Relaxed structures from a DFT study of the reaction Y-O-H* + ZrCl4 → Y-O-ZrCl3* + HCl (next cycle's ligand exchange; following O-H* + YCp3 → O-Y(C5H5)2* + CpH and then O-Y(C5H5)2* + H2O → O-Y(C5H5)(OH)* + CpH and then O-Y(C5H5)(OH)* + H2O → O-Y(OH)2* + CpH; the grafted Y is bonded to three O and one OH of the surface) on α-cristobalite SiO2(101) with 4.9 single silanols per nm²

They can include metastable forms, forms that only their symmetry keeps from distorting, and reference structures, such as a clean host or a free molecule. Many lattices were held, and may come from another functional. Learned potentials proposed many of the starting structures, and made any amorphous part.

A slab (4 Cl, 17 H, 66 O, 32 Si, 1 Y and 1 Zr atoms), relaxed in r2SCAN+rVV10 with the first 40 atoms held:
121
Lattice="12.8567 0 0 -2.0524 12.6918 0 0 0 27.5" pbc="T T F"
H 7.08 2.814 6
H 3.353 5.987 6
H -0.375 9.16 6
H 8.755 12.333 6
H 1.73 0.184 6.474
H 10.859 3.357 6.474
H 7.132 6.53 6.474
H 3.405 9.703 6.474
O 5.86 1.102 7.332
O 2.133 4.275 7.332
O 11.262 7.448 7.332
O 7.535 10.621 7.332
Si 6.589 2.542 7.355
Si 2.862 5.715 7.355
Si -0.866 8.888 7.355
Si 8.264 12.061 7.355
Si 2.254 0.294 7.843
O 9.266 0.518 7.774
Si 11.383 3.467 7.843
O 5.539 3.691 7.774
Si 7.656 6.64 7.843
O 1.812 6.864 7.774
Si 3.929 9.813 7.843
O 10.942 10.037 7.774
O 0 2.816 7.898
O 9.129 5.989 7.898
O 5.402 9.162 7.898
O 1.675 12.335 7.898
Si 5.232 0.017 8.345
O 2.383 1.84 8.29
Si 1.505 3.19 8.345
O 11.512 5.013 8.29
Si 10.634 6.363 8.345
O 7.785 8.186 8.29
Si 6.907 9.536 8.345
O 4.058 11.358 8.29
O 7.806 2.577 8.414
O 4.078 5.75 8.414
O 0.351 8.923 8.414
O 9.48 12.096 8.414
Si 9.108 1.723 8.837
O 10.408 2.68 8.868
Si 5.377 4.892 8.853
O 6.683 5.846 8.866
Si 1.652 8.064 8.859
O 2.955 9.02 8.865
Si 10.777 11.239 8.853
O -0.776 12.192 8.868
O 5.285 0.646 9.831
O 1.521 3.799 9.835
O 10.656 6.975 9.839
O 6.901 10.193 9.825
O 8.922 1.119 10.317
O 5.185 4.314 10.348
O 1.477 7.488 10.358
O 10.536 10.683 10.351
O 5.565 8.446 11.235
O 1.732 11.673 11.188
Si 4.565 0.395 11.253
Si 0.904 3.596 11.306
Si 10.027 6.759 11.304
Si 6.281 9.893 11.282
O 0.076 2.197 11.367
O 9.228 5.353 11.352
O 3.586 1.632 11.572
O -0.104 4.822 11.611
O 9.012 7.972 11.625
O 5.203 11.029 11.711
Si 9.424 1.319 11.836
Si 5.692 4.484 11.876
Si 1.981 7.715 11.888
Si 11.085 10.841 11.867
O -0.313 10.184 11.988
O 10.883 0.67 12.068
O 7.166 3.836 12.063
O 3.456 7.095 12.106
O 9.564 2.878 12.231
O 5.828 6.042 12.286
O 2.081 9.278 12.256
Si 1.206 10.642 12.348
O -1.64 12.4 12.303
O 5.709 0.359 12.423
Si 12.413 1.068 12.399
O 2.081 3.614 12.402
Si 8.697 4.233 12.385
O 11.198 6.785 12.419
Si 5.006 7.431 12.38
O 7.463 9.966 12.384
O 8.335 0.557 12.746
Si 5.023 12.256 12.74
Si 3.378 2.71 12.791
O 4.678 3.695 12.847
Si -0.321 5.934 12.771
Si 8.772 9.098 12.765
O 0.95 6.921 12.856
O 10.055 10.078 12.861
O 5.214 8.135 13.834
O 1.339 11.348 13.765
O -0.239 1.593 13.946
O 8.924 4.845 13.886
H -0.348 2.537 14.123
O 3.172 1.956 14.167
O -0.554 5.17 14.193
H 6.109 8.111 14.203
O 8.4 8.394 14.185
O 4.885 11.695 14.297
H 8.864 7.584 14.422
H 5.126 10.766 14.438
H 11.385 5.171 14.491
H 8.721 4.225 14.603
H 5.776 2.024 14.977
Y 3.624 0.169 15.15
H 0.808 0.822 15.124
O 5.635 1.197 15.452
Cl 8.656 1.903 15.577
O 1.361 0.308 15.767
H -1.282 12.361 16.179
Zr 7.164 0.191 16.438
Cl 6.643 11.049 16.644
Cl 3.018 11.44 16.964
Cl 7.107 1.04 18.622

A slab (4 Cl, 17 H, 66 O, 32 Si, 1 Y and 1 Zr atoms), relaxed in r2SCAN+rVV10 with the first 40 atoms held:
121
Lattice="12.8567 0 0 -2.0524 12.6918 0 0 0 27.5" pbc="T T F"
H 7.08 2.814 6
H 3.353 5.987 6
H -0.375 9.16 6
H 8.755 12.333 6
H 1.73 0.184 6.474
H 10.859 3.357 6.474
H 7.132 6.53 6.474
H 3.405 9.703 6.474
O 5.86 1.102 7.332
O 2.133 4.275 7.332
O 11.262 7.448 7.332
O 7.535 10.621 7.332
Si 6.589 2.542 7.355
Si 2.862 5.715 7.355
Si -0.866 8.888 7.355
Si 8.264 12.061 7.355
Si 2.254 0.294 7.843
O 9.266 0.518 7.774
Si 11.383 3.467 7.843
O 5.539 3.691 7.774
Si 7.656 6.64 7.843
O 1.812 6.864 7.774
Si 3.929 9.813 7.843
O 10.942 10.037 7.774
O 0 2.816 7.898
O 9.129 5.989 7.898
O 5.402 9.162 7.898
O 1.675 12.335 7.898
Si 5.232 0.017 8.345
O 2.383 1.84 8.29
Si 1.505 3.19 8.345
O 11.512 5.013 8.29
Si 10.634 6.363 8.345
O 7.785 8.186 8.29
Si 6.907 9.536 8.345
O 4.058 11.358 8.29
O 7.806 2.577 8.414
O 4.078 5.75 8.414
O 0.351 8.923 8.414
O 9.48 12.096 8.414
Si 5.379 4.899 8.845
Si 9.107 1.721 8.854
O 10.409 2.676 8.868
O 6.685 5.848 8.865
Si 1.65 8.064 8.854
O 2.953 9.02 8.865
Si 10.775 11.236 8.854
O -0.776 12.19 8.867
O 10.659 6.992 9.83
O 6.944 10.206 9.81
O 5.296 0.611 9.854
O 1.501 3.766 9.854
O 5.166 4.356 10.342
O 1.459 7.469 10.342
O 10.526 10.662 10.343
O 8.916 1.164 10.362
Si 4.516 0.386 11.247
O 5.477 8.498 11.154
Si 6.256 9.913 11.228
O 1.627 11.7 11.169
Si 0.858 3.563 11.319
O 9.257 5.308 11.283
Si 10.008 6.743 11.28
O -0.003 2.182 11.374
O 3.615 1.678 11.557
O -0.12 4.815 11.623
O 8.956 7.928 11.598
O 5.198 11.099 11.56
Si 9.356 1.347 11.911
Si 5.657 4.569 11.869
Si 1.938 7.719 11.872
Si 11.023 10.823 11.877
O 7.118 3.904 12.047
O -0.371 10.178 12.043
O 3.418 7.114 12.114
O 10.808 0.707 12.189
O 2.045 9.292 12.198
O 5.817 6.134 12.269
Si 4.96 7.499 12.332
Si 1.156 10.644 12.34
O -1.725 12.382 12.297
O 9.46 2.896 12.355
O 2.011 3.544 12.445
Si 8.645 4.294 12.385
O 11.164 6.781 12.409
O 7.394 9.928 12.373
O 5.601 0.266 12.5
Si 12.367 1.07 12.452
Si 8.707 9.05 12.744
Si 4.979 12.202 12.709
O 8.231 0.571 12.799
Si 3.388 2.75 12.786
O 4.594 3.833 12.809
Si -0.354 5.936 12.771
O 0.91 6.938 12.846
O 9.979 10.041 12.842
O 8.826 5.044 13.825
O 5.183 8.293 13.753
O 1.375 11.326 13.755
O -0.171 1.579 13.975
H 4.844 10.39 14.047
H 6.077 8.221 14.125
O 8.336 8.306 14.146
O 4.831 11.364 14.144
O 3.337 1.967 14.162
H -0.284 2.518 14.169
O -0.585 5.193 14.202
H 8.642 7.393 14.239
H 8.286 4.648 14.539
H 11.362 5.221 14.521
Y 4.152 0.206 14.902
H 1.413 0.837 15.255
O 6.25 0.969 15.434
H 6.502 2.442 15.551
Cl 7.48 11.929 15.717
O 1.96 0.281 15.844
Cl 6.724 3.778 15.788
H -0.619 12.184 16.017
Zr 5.204 12.352 16.325
Cl 3.201 10.979 16.775
Cl 7.549 0.564 18.475

A slab (4 Cl, 17 H, 66 O, 32 Si, 1 Y and 1 Zr atoms), relaxed in r2SCAN+rVV10 with the first 40 atoms held:
121
Lattice="12.8567 0 0 -2.0524 12.6918 0 0 0 27.5" pbc="T T F"
H 7.08 2.814 6
H 3.353 5.987 6
H -0.375 9.16 6
H 8.755 12.333 6
H 1.73 0.184 6.474
H 10.859 3.357 6.474
H 7.132 6.53 6.474
H 3.405 9.703 6.474
O 5.86 1.102 7.332
O 2.133 4.275 7.332
O 11.262 7.448 7.332
O 7.535 10.621 7.332
Si 6.589 2.542 7.355
Si 2.862 5.715 7.355
Si -0.866 8.888 7.355
Si 8.264 12.061 7.355
Si 2.254 0.294 7.843
O 9.266 0.518 7.774
Si 11.383 3.467 7.843
O 5.539 3.691 7.774
Si 7.656 6.64 7.843
O 1.812 6.864 7.774
Si 3.929 9.813 7.843
O 10.942 10.037 7.774
O 0 2.816 7.898
O 9.129 5.989 7.898
O 5.402 9.162 7.898
O 1.675 12.335 7.898
Si 5.232 0.017 8.345
O 2.383 1.84 8.29
Si 1.505 3.19 8.345
O 11.512 5.013 8.29
Si 10.634 6.363 8.345
O 7.785 8.186 8.29
Si 6.907 9.536 8.345
O 4.058 11.358 8.29
O 7.806 2.577 8.414
O 4.078 5.75 8.414
O 0.351 8.923 8.414
O 9.48 12.096 8.414
Si 9.108 1.722 8.839
Si 5.381 4.898 8.85
Si 10.776 11.237 8.85
O 10.409 2.676 8.868
O 6.683 5.851 8.863
Si 1.649 8.065 8.851
O 2.954 9.018 8.865
O -0.776 12.192 8.865
O 10.621 6.999 9.833
O 6.952 10.207 9.808
O 5.307 0.609 9.857
O 1.506 3.749 9.864
O 8.906 1.116 10.318
O 1.443 7.469 10.335
O 10.543 10.652 10.334
O 5.198 4.349 10.352
O 5.519 8.485 11.158
Si 6.281 9.907 11.231
O 1.64 11.694 11.162
Si 4.531 0.375 11.25
Si 0.891 3.556 11.347
O 9.261 5.328 11.324
Si 10.012 6.761 11.31
O 0.035 2.179 11.427
O 3.641 1.669 11.578
O 5.198 11.076 11.56
O -0.078 4.812 11.656
O 8.976 7.944 11.693
Si 9.377 1.324 11.846
Si 5.701 4.558 11.878
Si 1.962 7.719 11.85
Si 11.063 10.84 11.856
O 3.439 7.092 12.038
O -0.344 10.166 12.028
O 10.813 0.635 12.107
O 7.159 3.896 12.087
O 9.531 2.875 12.24
O 2.084 9.29 12.178
O -1.658 12.406 12.239
O 5.836 6.122 12.283
Si 4.972 7.483 12.316
Si 1.181 10.63 12.331
Si 12.35 1.039 12.437
Si 8.699 4.256 12.406
O 11.209 6.797 12.393
O 7.418 9.96 12.373
O 5.61 0.233 12.515
O 2.058 3.544 12.465
O 8.227 0.598 12.738
Si 5.01 12.197 12.691
Si 3.43 2.739 12.809
O 4.649 3.811 12.83
Si -0.323 5.958 12.777
Si 8.743 9.11 12.793
O 10.005 10.119 12.843
O 0.949 6.954 12.85
O 5.12 8.282 13.739
O 1.394 11.309 13.749
O 8.809 4.812 13.919
O 12.51 1.554 13.983
H 4.994 10.432 14.114
O 3.394 1.961 14.191
O -0.668 5.298 14.222
O 8.47 8.407 14.225
O 4.965 11.41 14.161
H 9.673 5.068 14.262
H 5.9 8.089 14.275
H 11.727 1.436 14.539
H -0.06 4.642 14.576
Y 4.247 0.167 14.881
H 8.219 8.971 14.969
H 6.725 1.834 15.118
H 1.562 0.862 15.325
O 6.371 0.981 15.395
Cl 9.589 0.729 15.551
O 2.083 0.263 15.888
H -0.483 12.142 15.96
Zr 5.562 12.271 16.329
Cl 6.563 10.057 16.39
Cl 3.227 11.294 16.844
Cl 7.795 0.31 18.541

A slab (4 Cl, 17 H, 66 O, 32 Si, 1 Y and 1 Zr atoms), relaxed in r2SCAN+rVV10 with the first 40 atoms held:
121
Lattice="12.8567 0 0 -2.0524 12.6918 0 0 0 27.5" pbc="T T F"
H 7.08 2.814 6
H 3.353 5.987 6
H -0.375 9.16 6
H 8.755 12.333 6
H 1.73 0.184 6.474
H 10.859 3.357 6.474
H 7.132 6.53 6.474
H 3.405 9.703 6.474
O 5.86 1.102 7.332
O 2.133 4.275 7.332
O 11.262 7.448 7.332
O 7.535 10.621 7.332
Si 6.589 2.542 7.355
Si 2.862 5.715 7.355
Si -0.866 8.888 7.355
Si 8.264 12.061 7.355
Si 2.254 0.294 7.843
O 9.266 0.518 7.774
Si 11.383 3.467 7.843
O 5.539 3.691 7.774
Si 7.656 6.64 7.843
O 1.812 6.864 7.774
Si 3.929 9.813 7.843
O 10.942 10.037 7.774
O 0 2.816 7.898
O 9.129 5.989 7.898
O 5.402 9.162 7.898
O 1.675 12.335 7.898
Si 5.232 0.017 8.345
O 2.383 1.84 8.29
Si 1.505 3.19 8.345
O 11.512 5.013 8.29
Si 10.634 6.363 8.345
O 7.785 8.186 8.29
Si 6.907 9.536 8.345
O 4.058 11.358 8.29
O 7.806 2.577 8.414
O 4.078 5.75 8.414
O 0.351 8.923 8.414
O 9.48 12.096 8.414
Si 9.105 1.722 8.836
O 10.409 2.673 8.868
Si 5.38 4.897 8.851
O 6.683 5.85 8.863
Si 1.648 8.064 8.854
O 2.955 9.017 8.866
Si 10.777 11.238 8.854
O -0.774 12.192 8.864
O 10.618 6.992 9.835
O 6.952 10.196 9.813
O 5.307 0.599 9.861
O 1.532 3.765 9.857
O 8.872 1.113 10.309
O 1.434 7.476 10.341
O 10.554 10.674 10.348
O 5.196 4.348 10.354
O 5.509 8.466 11.157
Si 6.276 9.885 11.232
O 1.661 11.666 11.181
Si 4.534 0.357 11.253
O 0.04 2.156 11.333
Si 0.892 3.537 11.324
O 9.241 5.324 11.327
Si 10.007 6.752 11.311
O 3.636 1.643 11.581
O -0.088 4.781 11.638
O 5.193 11.057 11.557
O 8.978 7.942 11.69
Si 9.368 1.317 11.827
Si 5.681 4.547 11.886
Si 1.938 7.704 11.865
Si 11.053 10.865 11.879
O 10.807 0.625 12.043
O 3.42 7.084 12.043
O 7.141 3.889 12.103
O -0.355 10.195 12.067
O 9.516 2.865 12.226
O 2.053 9.269 12.223
O 5.812 6.109 12.303
Si 4.953 7.473 12.321
O -1.682 12.427 12.285
Si 12.328 1.073 12.391
Si 8.686 4.247 12.406
O 11.206 6.776 12.392
O 7.403 9.937 12.383
Si 1.178 10.63 12.368
O 5.626 0.231 12.518
O 2.032 3.494 12.471
O 8.243 0.576 12.74
Si 5.023 12.18 12.685
Si 3.413 2.705 12.816
O 4.622 3.792 12.826
Si -0.337 5.914 12.771
Si 8.741 9.102 12.795
O 9.987 10.128 12.844
O 0.931 6.915 12.852
O 5.099 8.286 13.738
O 1.418 11.325 13.775
O 12.413 1.744 13.877
O 8.813 4.787 13.924
H 4.961 10.42 14.11
O 3.404 1.918 14.196
O -0.679 5.211 14.198
O 8.487 8.389 14.224
O 4.958 11.399 14.16
H 9.682 5.05 14.251
H 5.877 8.097 14.278
H -0.277 4.352 14.368
H 11.714 1.47 14.487
Y 4.397 0.163 14.84
H 8.277 8.951 14.982
H 6.876 1.828 15.129
O 6.491 0.985 15.398
Cl 9.673 0.675 15.541
H 2.072 1.179 15.936
Zr 5.639 12.244 16.339
O 2.674 0.57 16.389
Cl 6.613 10.023 16.388
Cl 3.315 11.274 16.839
H 0.114 12.686 16.968
Cl 7.875 0.292 18.549

A slab (4 Cl, 17 H, 66 O, 32 Si, 1 Y and 1 Zr atoms), relaxed in r2SCAN+rVV10 with the first 40 atoms held:
121
Lattice="12.8567 0 0 -2.0524 12.6918 0 0 0 27.5" pbc="T T F"
H 7.08 2.814 6
H 3.353 5.987 6
H -0.375 9.16 6
H 8.755 12.333 6
H 1.73 0.184 6.474
H 10.859 3.357 6.474
H 7.132 6.53 6.474
H 3.405 9.703 6.474
O 5.86 1.102 7.332
O 2.133 4.275 7.332
O 11.262 7.448 7.332
O 7.535 10.621 7.332
Si 6.589 2.542 7.355
Si 2.862 5.715 7.355
Si -0.866 8.888 7.355
Si 8.264 12.061 7.355
Si 2.254 0.294 7.843
O 9.266 0.518 7.774
Si 11.383 3.467 7.843
O 5.539 3.691 7.774
Si 7.656 6.64 7.843
O 1.812 6.864 7.774
Si 3.929 9.813 7.843
O 10.942 10.037 7.774
O 0 2.816 7.898
O 9.129 5.989 7.898
O 5.402 9.162 7.898
O 1.675 12.335 7.898
Si 5.232 0.017 8.345
O 2.383 1.84 8.29
Si 1.505 3.19 8.345
O 11.512 5.013 8.29
Si 10.634 6.363 8.345
O 7.785 8.186 8.29
Si 6.907 9.536 8.345
O 4.058 11.358 8.29
O 7.806 2.577 8.414
O 4.078 5.75 8.414
O 0.351 8.923 8.414
O 9.48 12.096 8.414
Si 9.107 1.723 8.839
O 10.41 2.675 8.869
Si 5.382 4.898 8.851
O 6.683 5.853 8.863
Si 1.649 8.064 8.853
O 2.953 9.02 8.865
Si 10.775 11.236 8.856
O -0.776 12.191 8.865
O 10.664 7.009 9.82
O 6.927 10.199 9.816
O 5.291 0.604 9.858
O 1.499 3.752 9.863
O 8.887 1.139 10.323
O 1.452 7.464 10.338
O 10.534 10.662 10.345
O 5.218 4.352 10.358
Si 4.501 0.388 11.248
O 9.22 5.327 11.225
O 5.45 8.508 11.171
Si 6.244 9.913 11.24
O 1.606 11.708 11.179
Si 0.871 3.548 11.34
Si 9.988 6.755 11.257
O 0.038 2.156 11.41
O 3.617 1.692 11.556
O -0.119 4.793 11.643
O 8.948 7.946 11.579
O 5.193 11.105 11.587
Si 9.349 1.351 11.852
Si 5.681 4.585 11.894
Si 1.926 7.724 11.867
Si 11.019 10.827 11.884
O 10.78 0.656 12.103
O 3.398 7.106 12.116
O -0.378 10.182 12.067
O 9.512 2.905 12.248
O 7.147 3.956 12.163
O 2.037 9.296 12.185
O 5.802 6.151 12.286
O -1.732 12.387 12.301
Si 12.316 1.053 12.445
Si 8.705 4.301 12.375
O 11.142 6.771 12.389
Si 4.935 7.511 12.353
O 7.383 9.925 12.385
Si 1.151 10.646 12.355
O 5.58 0.262 12.513
O 2.031 3.555 12.465
O 8.195 0.64 12.744
Si 8.701 9.049 12.745
Si 4.982 12.233 12.708
Si 3.405 2.747 12.802
O 4.622 3.824 12.827
Si -0.375 5.941 12.758
O 0.882 6.952 12.836
O 9.966 10.05 12.841
O 8.956 4.973 13.839
O 5.124 8.297 13.774
O 1.389 11.319 13.77
O 12.448 1.647 13.961
O 8.347 8.302 14.143
O 3.369 1.955 14.174
H 9.864 4.933 14.175
O -0.736 5.265 14.197
H 5.987 8.232 14.209
H 4.959 10.517 14.191
O 4.902 11.492 14.195
H 8.696 7.414 14.284
H 11.693 1.458 14.539
H -0.16 4.563 14.517
Y 4.287 0.183 14.872
H 6.7 1.942 15.083
H 1.697 0.968 15.44
O 6.363 1.087 15.372
Cl 9.568 0.948 15.552
O 2.204 0.366 16.009
H -0.426 12.317 16.223
Cl 6.567 10.265 16.431
Zr 5.577 12.436 16.379
Cl 3.246 11.461 16.937
Cl 7.829 0.538 18.568

A slab (4 Cl, 17 H, 66 O, 32 Si, 1 Y and 1 Zr atoms), relaxed in r2SCAN+rVV10 with the first 40 atoms held:
121
Lattice="12.8567 0 0 -2.0524 12.6918 0 0 0 27.5" pbc="T T F"
H 7.08 2.814 6
H 3.353 5.987 6
H -0.375 9.16 6
H 8.755 12.333 6
H 1.73 0.184 6.474
H 10.859 3.357 6.474
H 7.132 6.53 6.474
H 3.405 9.703 6.474
O 5.86 1.102 7.332
O 2.133 4.275 7.332
O 11.262 7.448 7.332
O 7.535 10.621 7.332
Si 6.589 2.542 7.355
Si 2.862 5.715 7.355
Si -0.866 8.888 7.355
Si 8.264 12.061 7.355
Si 2.254 0.294 7.843
O 9.266 0.518 7.774
Si 11.383 3.467 7.843
O 5.539 3.691 7.774
Si 7.656 6.64 7.843
O 1.812 6.864 7.774
Si 3.929 9.813 7.843
O 10.942 10.037 7.774
O 0 2.816 7.898
O 9.129 5.989 7.898
O 5.402 9.162 7.898
O 1.675 12.335 7.898
Si 5.232 0.017 8.345
O 2.383 1.84 8.29
Si 1.505 3.19 8.345
O 11.512 5.013 8.29
Si 10.634 6.363 8.345
O 7.785 8.186 8.29
Si 6.907 9.536 8.345
O 4.058 11.358 8.29
O 7.806 2.577 8.414
O 4.078 5.75 8.414
O 0.351 8.923 8.414
O 9.48 12.096 8.414
Si 9.107 1.724 8.84
O 10.41 2.677 8.868
Si 5.375 4.892 8.851
O 6.683 5.843 8.866
Si 1.654 8.066 8.854
O 2.956 9.021 8.865
Si 10.776 11.238 8.854
O -0.775 12.191 8.868
O 5.293 0.647 9.831
O 1.521 3.799 9.836
O 10.675 6.959 9.847
O 6.91 10.189 9.827
O 8.916 1.136 10.327
O 5.15 4.317 10.341
O 1.485 7.484 10.351
O 10.533 10.681 10.351
O 5.599 8.414 11.227
O 1.749 11.659 11.17
Si 4.585 0.378 11.254
Si 0.924 3.564 11.311
O 9.26 5.304 11.336
Si 10.059 6.71 11.314
Si 6.308 9.865 11.287
O 0.12 2.151 11.36
O 3.601 1.605 11.593
O -0.109 4.763 11.644
O 9.038 7.916 11.645
O 5.223 10.988 11.729
Si 9.427 1.308 11.847
Si 5.698 4.461 11.856
Si 2.005 7.717 11.871
Si 11.093 10.813 11.866
O 10.893 0.661 12.043
O 7.17 3.8 11.964
O -0.299 10.163 11.958
O 3.475 7.085 12.09
O 2.107 9.278 12.245
O 9.555 2.854 12.296
O 5.842 6.014 12.29
Si 1.216 10.632 12.327
O -1.639 12.367 12.326
O 5.732 0.328 12.421
Si 12.422 1.041 12.393
O 2.111 3.602 12.395
Si 8.678 4.212 12.374
O 11.227 6.725 12.436
Si 5.027 7.407 12.373
O 7.496 9.925 12.383
Si 5.041 12.221 12.75
O 8.357 0.514 12.753
Si 3.4 2.694 12.8
O 4.705 3.671 12.848
Si -0.272 5.904 12.778
O 0.968 6.935 12.841
Si 8.798 9.049 12.776
O 10.08 10.032 12.862
O 1.329 11.339 13.745
O 5.221 8.117 13.827
O -0.252 1.58 13.939
O 8.777 4.875 13.859
H 12.417 2.511 14.119
O 3.184 1.959 14.186
O -0.407 5.113 14.197
H 6.11 8.092 14.207
O 8.433 8.349 14.199
O 4.89 11.653 14.304
H 8.817 7.482 14.377
H 5.113 10.718 14.433
H 8.726 4.261 14.601
H -0.078 5.55 14.986
Y 3.597 0.148 15.146
H 0.79 0.822 15.112
H 5.786 1.962 15.055
O 5.611 1.127 15.505
Cl 8.642 1.748 15.638
O 1.34 0.309 15.759
H -1.3 12.352 16.158
Zr 7.117 0.071 16.48
Cl 6.499 10.851 16.705
Cl 2.931 11.352 16.951
Cl 7.071 0.892 18.677

A slab (17 H, 66 O, 32 Si and 1 Y atoms), relaxed in r2SCAN+rVV10 with the first 40 atoms held:
116
Lattice="12.8567 0 0 -2.0524 12.6918 0 0 0 27.5" pbc="T T F"
H 7.08 2.814 6
H 3.353 5.987 6
H -0.375 9.16 6
H 8.755 12.333 6
H 1.73 0.184 6.474
H 10.859 3.357 6.474
H 7.132 6.53 6.474
H 3.405 9.703 6.474
O 5.86 1.102 7.332
O 2.133 4.275 7.332
O 11.262 7.448 7.332
O 7.535 10.621 7.332
Si 6.589 2.542 7.355
Si 2.862 5.715 7.355
Si -0.866 8.888 7.355
Si 8.264 12.061 7.355
Si 2.254 0.294 7.843
O 9.266 0.518 7.774
Si 11.383 3.467 7.843
O 5.539 3.691 7.774
Si 7.656 6.64 7.843
O 1.812 6.864 7.774
Si 3.929 9.813 7.843
O 10.942 10.037 7.774
O 0 2.816 7.898
O 9.129 5.989 7.898
O 5.402 9.162 7.898
O 1.675 12.335 7.898
Si 5.232 0.017 8.345
O 2.383 1.84 8.29
Si 1.505 3.19 8.345
O 11.512 5.013 8.29
Si 10.634 6.363 8.345
O 7.785 8.186 8.29
Si 6.907 9.536 8.345
O 4.058 11.358 8.29
O 7.806 2.577 8.414
O 4.078 5.75 8.414
O 0.351 8.923 8.414
O 9.48 12.096 8.414
Si 9.102 1.721 8.848
Si 5.375 4.893 8.846
O 10.411 2.67 8.869
O 6.683 5.844 8.867
Si 1.652 8.066 8.852
O 2.956 9.019 8.866
Si 10.777 11.239 8.853
O -0.775 12.192 8.869
O 5.27 0.638 9.834
O 1.554 3.796 9.839
O 10.689 6.97 9.842
O 6.938 10.183 9.824
O 8.871 1.165 10.347
O 5.146 4.312 10.329
O 1.468 7.479 10.345
O 10.54 10.688 10.356
O 5.558 8.464 11.231
Si 4.612 0.384 11.288
O 0.119 2.135 11.297
Si 0.94 3.541 11.302
O 9.263 5.285 11.267
Si 10.062 6.693 11.298
Si 6.307 9.898 11.279
O 1.762 11.669 11.252
O 3.628 1.612 11.638
O -0.101 4.74 11.622
O 9.041 7.892 11.647
O 5.267 11.07 11.662
Si 5.682 4.489 11.842
Si 9.388 1.319 11.868
Si 1.994 7.702 11.863
Si 11.089 10.82 11.873
O 10.865 0.675 11.994
O 7.151 3.815 11.968
O -0.3 10.185 11.987
O 3.463 7.062 12.065
O 5.859 6.05 12.235
Si 12.389 1.056 12.34
O 9.526 2.867 12.337
Si 8.661 4.236 12.337
Si 5.008 7.42 12.348
O 2.098 9.256 12.253
O -1.677 12.376 12.349
O 5.778 0.36 12.419
O 2.076 3.542 12.44
O 11.216 6.671 12.434
O 7.492 9.904 12.382
Si 1.222 10.621 12.385
O 8.372 0.536 12.843
Si 3.423 2.702 12.843
O 4.666 3.754 12.841
Si -0.272 5.872 12.764
O 0.966 6.904 12.835
Si 8.796 9.034 12.767
Si 5.059 12.212 12.796
O 10.073 10.027 12.859
O 8.772 5.001 13.78
O 5.165 8.085 13.827
O 1.333 11.249 13.837
O 12.522 1.656 13.873
H -0.413 2.612 14.005
O -0.403 5.095 14.198
H 6.068 8.185 14.156
O 8.463 8.325 14.198
O 3.275 1.996 14.253
H 8.758 7.409 14.283
H 4.521 10.691 14.334
O 4.915 11.569 14.276
H 8.588 4.484 14.569
H 0.211 5.375 14.881
H 0.479 0.767 15.008
Y 3.305 0.129 15.228
O 1.003 0.195 15.632
H -1.622 12.155 15.88
O 2.244 12.562 16.976
H 2.906 12.446 17.654

A slab (3 Cl, 16 H, 66 O, 32 Si, 1 Y and 1 Zr atoms), relaxed in r2SCAN+rVV10 with the first 40 atoms held:
119
Lattice="12.8567 0 0 -2.0524 12.6918 0 0 0 27.5" pbc="T T F"
H 7.08 2.814 6
H 3.353 5.987 6
H -0.375 9.16 6
H 8.755 12.333 6
H 1.73 0.184 6.474
H 10.859 3.357 6.474
H 7.132 6.53 6.474
H 3.405 9.703 6.474
O 5.86 1.102 7.332
O 2.133 4.275 7.332
O 11.262 7.448 7.332
O 7.535 10.621 7.332
Si 6.589 2.542 7.355
Si 2.862 5.715 7.355
Si -0.866 8.888 7.355
Si 8.264 12.061 7.355
Si 2.254 0.294 7.843
O 9.266 0.518 7.774
Si 11.383 3.467 7.843
O 5.539 3.691 7.774
Si 7.656 6.64 7.843
O 1.812 6.864 7.774
Si 3.929 9.813 7.843
O 10.942 10.037 7.774
O 0 2.816 7.898
O 9.129 5.989 7.898
O 5.402 9.162 7.898
O 1.675 12.335 7.898
Si 5.232 0.017 8.345
O 2.383 1.84 8.29
Si 1.505 3.19 8.345
O 11.512 5.013 8.29
Si 10.634 6.363 8.345
O 7.785 8.186 8.29
Si 6.907 9.536 8.345
O 4.058 11.358 8.29
O 7.806 2.577 8.414
O 4.078 5.75 8.414
O 0.351 8.923 8.414
O 9.48 12.096 8.414
Si 9.107 1.722 8.848
Si 5.379 4.896 8.84
O 10.409 2.676 8.867
O 6.682 5.851 8.863
Si 1.651 8.062 8.853
O 2.951 9.022 8.864
Si 10.777 11.237 8.855
O -0.775 12.191 8.866
O 5.295 0.625 9.841
O 10.67 6.998 9.826
O 6.882 10.205 9.824
O 1.527 3.775 9.852
O 5.19 4.298 10.318
O 1.467 7.441 10.33
O 8.913 1.16 10.351
O 10.543 10.674 10.35
Si 4.506 0.437 11.229
O 1.648 11.734 11.227
Si 0.889 3.572 11.321
O 9.218 5.361 11.277
Si 10.017 6.77 11.276
O 5.456 8.558 11.264
Si 6.249 9.96 11.288
O 0.034 2.189 11.352
O 3.593 1.727 11.503
O -0.095 4.822 11.617
O 8.992 7.977 11.589
O 5.231 11.161 11.706
Si 5.685 4.553 11.834
Si 9.4 1.38 11.877
Si 1.965 7.702 11.853
Si 11.059 10.841 11.878
O -0.339 10.191 12.043
O 10.841 0.709 12.132
O 7.141 3.875 12.061
O 3.431 7.07 12.1
O 2.078 9.281 12.131
O 5.86 6.124 12.155
O 9.536 2.938 12.282
O -1.687 12.401 12.302
Si 12.392 1.086 12.431
Si 8.667 4.3 12.362
O 11.172 6.774 12.406
Si 4.971 7.461 12.366
O 7.437 9.971 12.386
Si 1.197 10.623 12.359
O 5.609 0.399 12.465
O 2.023 3.55 12.471
Si 8.742 9.084 12.746
O 8.284 0.662 12.817
Si 3.414 2.759 12.775
O 4.616 3.852 12.798
Si -0.335 5.942 12.763
O 0.919 6.955 12.838
Si 4.983 12.344 12.765
O 10.018 10.071 12.856
O 8.87 5.028 13.817
O 1.421 11.216 13.812
O 5.164 8.054 13.861
O -0.205 1.613 13.953
O 3.447 1.935 14.128
H -0.276 2.56 14.127
O 8.383 8.336 14.148
O -0.555 5.192 14.193
H 6.07 8.15 14.185
H 8.71 7.434 14.255
O 4.596 11.868 14.29
H 11.404 5.246 14.536
H 8.53 4.532 14.575
Y 4.349 0.167 14.807
H 5.273 11.602 14.938
H 1.622 0.768 15.321
H -0.293 11.931 15.331
O 2.128 0.042 15.723
Cl 7.742 2.859 15.993
O 5.435 0.488 16.678
Cl 6.478 11.837 16.822
Zr 7.072 0.982 17.33
Cl 6.935 1.449 19.633
